Calculated properties

Task: estimate the HSE06 result for a P vacancy defect in zincblende GaP (remark: v_P(-3) can rearrange into a lower defect; v_P can rearrange into a lower defect; a lower state of v_P(-3) may be missing).
Answer: (1-/3-) defect level above the top of the valence band 2.08 eV and (1-/3-) defect level below the bottom of the conduction band 0.16 eV

Q: What does HSE06 give for interstitial O in In2MoO4(TeO3)2 (space group P21/c)?
A: The (2+/0) defect level above the top of the valence band is 1.21 eV, the (2+/0) defect level below the bottom of the conduction band is 2.71 eV, the (0/2-) defect level above the top of the valence band is 2.35 eV and the (0/2-) defect level below the bottom of the conduction band is 1.57 eV.

Task: estimate the r²SCAN+rVV10 with HSE06 band edges result for antisite Sn on the S sublattice in 2H-SnS$_2$ (space group #164) (remark: further charges may be stable).
Answer: (1-/2-) defect level above the top of the valence band 2.28 eV and (1-/2-) defect level below the bottom of the conduction band 0.04 eV

Q: What does HSE06 give for Mg on the Sc site in orthorhombic LaScO$_3$ (space group #62)?
A: The (1+/1-) defect level above the top of the valence band is 0.67 eV and the (1+/1-) defect level below the bottom of the conduction band is 5.17 eV.

Q: What does HSE06 give for an O vacancy defect in triclinic CaGe$_2$O$_5$ (Wyckoff site 2i, x = 0.07, y = 0.93, z = 0.25) (remark: further charges may be stable)?
A: The (2+/0) defect level above the top of the valence band is 3.02 eV, the (2+/0) defect level below the bottom of the conduction band is 1.60 eV, the (0/2-) defect level above the top of the valence band is 4.18 eV and the (0/2-) defect level below the bottom of the conduction band is 0.44 eV.

Task: estimate the HSE06 result for F on the O site in orthorhombic LaYO$_3$ (8d site (0.19, 0.57, 0.69)) (remark: further charges may be stable).
Answer: (1+/1-) defect level above the top of the valence band 5.37 eV and (1+/1-) defect level below the bottom of the conduction band 0.96 eV

Task: estimate the r²SCAN+rVV10 with HSE06 band edges result for Ag vacancy in Ag2GeTeS2 (space group Imm2).
Answer: (0/1-) defect level above the top of the valence band 0.03 eV and (0/1-) defect level below the bottom of the conduction band 0.95 eV

Task: estimate the HSE06 result for a N vacancy defect in Li$_4$Ca$_2$MgSi$_2$N$_6$ (space group #12) (8j site at (0.18, 0.14, 0.25)) (remark: further charges may be stable).
Answer: (3+/2+) defect level above the top of the valence band 0.45 eV, (3+/2+) defect level below the bottom of the conduction band 4.14 eV, (2+/1+) defect level above the top of the valence band 0.91 eV, (2+/1+) defect level below the bottom of the conduction band 3.68 eV, (1+/0) defect level above the top of the valence band 3.67 eV and (1+/0) defect level below the bottom of the conduction band 0.92 eV

Task: estimate the r2SCAN result for Ti on the Hf site next to La on the Hf site in HfZrO$_4$ (space group #7) (modeled as an ordered alloy).
Answer: (0/1-) defect level above the top of the valence band 0.21 eV, (1-/2-) defect level above the top of the valence band 3.56 eV and (2-/3-) defect level above the top of the valence band 4.34 eV

Task: estimate the r²SCAN+rVV10 with HSE06 band edges result for a Cu vacancy defect in AgCuZnSiTe$_4$ (space group #82).
Answer: (0/1-) defect level above the top of the valence band 0.04 eV and (0/1-) defect level below the bottom of the conduction band 0.94 eV

Q: What does PBE0 give for S on O's site next to S on O's site in alpha-quartz SiO2 (space group P3221)?
A: The (2+/1+) defect level above the top of the valence band is 1.97 eV and the (1+/0) defect level above the top of the valence band is 2.64 eV.

Q: What does DD-RSH-CAM give for Al on the Mg site in Mg$_2$Pt$_3$O$_8$ (space group #12)?
A: The (1+/0) defect level above the top of the valence band is 2.49 eV, the (1+/0) defect level below the bottom of the conduction band is 1.64 eV, the (0/1-) defect level above the top of the valence band is 3.10 eV and the (0/1-) defect level below the bottom of the conduction band is 1.03 eV.

Task: estimate the DD-RSH-CAM result for S vacancy in La4Si2O7S3 (space group I41/amd) (site 4a at 0 0.75 0.12) (remark: further charges may be stable).
Answer: (2+/1+) defect level above the top of the valence band 2.99 eV, (2+/1+) defect level below the bottom of the conduction band 1.44 eV, (1+/0) defect level above the top of the valence band 3.81 eV and (1+/0) defect level below the bottom of the conduction band 0.62 eV

Task: estimate the r²SCAN+rVV10 with HSE06 band edges result for a Rb vacancy defect in Rb$_2$Mg$_5$As$_4$ (space group #63) (remark: further charges may be stable).
Answer: (0/1-) defect level above the top of the valence band 0.27 eV and (0/1-) defect level below the bottom of the conduction band 1.83 eV

Task: estimate the HSE06 result for N on the O site in Na$_4$MgTeO$_6$ (space group #5) (Wyck. 4c, x/a = 0.2, y/b = 0.65, z/c = 0.71).
Answer: (1+/0) defect level above the top of the valence band 1.28 eV, (1+/0) defect level below the bottom of the conduction band 3.33 eV, (0/1-) defect level above the top of the valence band 2.98 eV and (0/1-) defect level below the bottom of the conduction band 1.62 eV

Q: What does r²SCAN+rVV10 with HSE06 band edges give for Sn on Mg's site in Cu2MgSnTe4 (space group I-4) (remark: further charges may be stable)?
A: The (2+/1+) defect level above the top of the valence band is 0.35 eV, the (2+/1+) defect level below the bottom of the conduction band is 0.36 eV, the (1+/0) defect level above the top of the valence band is 0.67 eV and the (1+/0) defect level below the bottom of the conduction band is 0.04 eV.

Q: What does HSE06 give for Mg on the Hf site next to Mg on the Hf site in monoclinic HfO$_2$ (space group #14) (remark: the host may rearrange around Mg_Hf–Mg_Hf(+1); a lower state of Mg_Hf–Mg_Hf(+1) may be missing; the host may rearrange around Mg_Hf–Mg_Hf(0))?
A: The (1+/0) defect level above the top of the valence band is 0.53 eV and the (1+/0) defect level below the bottom of the conduction band is 5.16 eV.

Q: What does DD-RSH-CAM give for Bi on the Zr site in baddeleyite (ZrO$_2$)?
A: The (1+/1-) defect level above the top of the valence band is 2.45 eV and the (1+/1-) defect level below the bottom of the conduction band is 3.82 eV.

Task: estimate the DD-RSH-CAM result for F on Se's site in Zn4Te3Se (space group P-43m).
Answer: (1+/1-) defect level above the top of the valence band 1.67 eV and (1+/1-) defect level below the bottom of the conduction band 0.86 eV

Task: estimate the HSE06 result for Cr on Li's site in Rb2Li14Pb3O14 (space group Immm) (site 8l at 0 0.35 0.27) (remark: further charges may be stable).
Answer: (0/2-) defect level above the top of the valence band 3.27 eV and (0/2-) defect level below the bottom of the conduction band 0.16 eV

Task: estimate the HSE06 result for a Se vacancy defect in AgIn$_5$Se$_8$ (space group #111) (Wyckoff position 4n (0.28, 0.28, 0.88)).
Answer: (2+/0) defect level above the top of the valence band 0.19 eV and (2+/0) defect level below the bottom of the conduction band 0.99 eV

Q: What does DD-RSH-CAM give for Ag vacancy in AgZn3InS5 (space group P1) (site 1a at 0 0 0) (remark: further charges may be stable)?
A: The (1+/0) defect level above the top of the valence band is 0.26 eV, the (1+/0) defect level below the bottom of the conduction band is 2.76 eV, the (0/1-) defect level above the top of the valence band is 0.27 eV and the (0/1-) defect level below the bottom of the conduction band is 2.76 eV.

Q: What does HSE06 give for antisite Si on the S sublattice in SiS$_2$ (space group #14) (at (0.23, 0.61, 0.51) on a 4e lattice site) (remark: further charges may be stable)?
A: The (1+/0) defect level above the top of the valence band is 1.41 eV, the (1+/0) defect level below the bottom of the conduction band is 2.67 eV, the (0/1-) defect level above the top of the valence band is 2.84 eV and the (0/1-) defect level below the bottom of the conduction band is 1.24 eV.

Task: estimate the r2SCAN result for Ge on Al's site in α-Al2O3 (space group R-3c) (remark: some electrons of Ge_Al(-3) may be the host's own).
Answer: (1-/3-) defect level above the top of the valence band 7.04 eV